DFT results

[optB88-vdW] La2Rh (space group R-3m): formation energy = -0.5 eV per atom
[PET-OMat-S+D3(BJ) (machine-learned potential)] RbCuTe (space group P63/mmc): formation energy = -0.5 eV per atom
[HSE06] MnPtF6 (space group R-3): formation energy = -2.1 eV per atom
[SCAN+rVV10] In4PAs2Sb (space group P-42m): formation energy = -0.2 eV per atom